DFT results

Calculations on WC (space group P-6m2) (WC-type structure, under a constant hydrostatic tension of 2 GPa, in tension along [2-1-10], other stresses relaxed, stress and strain counted from the hydrostatic state) with r2SCAN yield a strain perpendicular to both the pulling direction and [0001] at 15% axial extension of -4.5 %, a strain perpendicular to both the pulling direction and [0001] at 17.5% axial extension of -5.3 %, a strain perpendicular to both the pulling direction and [0001] at 20% axial extension of -6.1 %, a strain perpendicular to both the pulling direction and [0001] at 22.5% axial extension of -7.0 %, a strain perpendicular to both the pulling direction and [0001] at 25% axial extension of -8.3 % and a strain perpendicular to both the pulling direction and [0001] at 27.5% axial extension of -9.5 %.

With r2SCAN, we obtain for an ordered alloy formed by replacing 1 out of every 16 Ru atoms with In in Ru (space group P6_3/mmc) (neutral Ru15In cell of symmetry P-6m2, in tension along [0001], other stresses relaxed) (remark: run without spin, though a magnetic state lies lower at the highest stress) a strain perpendicular to both the pulling direction and [2-1-10] at 15% axial extension of -2.8 % and a strain perpendicular to both the pulling direction and [2-1-10] at 17.5% axial extension of -3.2 %.

With r2SCAN, we obtain for an ordered alloy formed by replacing 1 out of every 16 W atoms with Mg in W (space group Im-3m) (neutral W15Mg cell of symmetry Pm-3m, in tension along [100], other stresses relaxed) a strain perpendicular to both the pulling direction and [010] at 15% axial extension of -4.5 %, a strain perpendicular to both the pulling direction and [010] at 17.5% axial extension of -5.4 % and a strain perpendicular to both the pulling direction and [010] at 20% axial extension of -6.4 %.

Calculations on hexagonal TaSi2 (space group P6_222) (C40 structure, in tension along [2-1-10], other stresses relaxed) with r2SCAN yield a strain perpendicular to both the pulling direction and [0001] at 15% axial extension of -1.5 %, a strain perpendicular to both the pulling direction and [0001] at 17.5% axial extension of -1.5 %, a strain perpendicular to both the pulling direction and [0001] at 20% axial extension of -1.6 % and a strain perpendicular to both the pulling direction and [0001] at 22.5% axial extension of -1.5 %.

Calculations on an ordered alloy formed by replacing 1 out of every 16 Cu atoms with Ru in Cu (space group Fm-3m) (neutral Cu15Ru cell of symmetry Im-3m, in tension along [110], other stresses relaxed) with r2SCAN (remark: run without spin, though a magnetic state lies lower at the highest stress) yield an ε_trans along [001] at ε_axial = +10% of -11.6 %.

Calculations on cubic CoAl (space group Pm-3m) (in tension along [221], other stresses relaxed) with r2SCAN (remark: run without spin, though a magnetic state lies lower at the highest stress) yield a strain perpendicular to both the pulling direction and [1-10] at 15% axial extension of -3.3 %.

With r2SCAN, we obtain for PtAl2 (space group Fm-3m) (fluorite-type structure, under a constant hydrostatic tension of 2 GPa, in tension along [111], other stresses relaxed, stress and strain counted from the hydrostatic state) (remark: past the first instability in r2SCAN) an ε_trans along [1-10] at ε_axial = +17.5% of -5.8 %, an ε_trans along [1-10] at ε_axial = +20% of -6.5 %, an ε_trans along [1-10] at ε_axial = +22.5% of -7.2 %, an ε_trans along [1-10] at ε_axial = +25% of -7.6 %, an ε_trans along [1-10] at ε_axial = +27.5% of -8.0 % and an ε_trans along [1-10] at ε_axial = +30% of -8.2 %.

With r²SCAN+rVV10, we obtain for hexagonal WS2 (space group P6_3/mmc) (2H polytype, in tension along [2-1-10], other stresses relaxed) a strain perpendicular to both the pulling direction and [0001] at 1% axial extension of -0.2 %, a strain perpendicular to both the pulling direction and [0001] at 2.5% axial extension of -0.6 %, a strain perpendicular to both the pulling direction and [0001] at 5% axial extension of -1.2 %, a strain perpendicular to both the pulling direction and [0001] at 7.5% axial extension of -1.9 %, a strain perpendicular to both the pulling direction and [0001] at 10% axial extension of -2.7 % and a strain perpendicular to both the pulling direction and [0001] at 12.5% axial extension of -3.6 %.